| Formula | Space group | Theory | Compression modulus [GPa] |
|---|---|---|---|
| CaCu5-type YCu5 | P6/mmm | r2SCAN | 124 |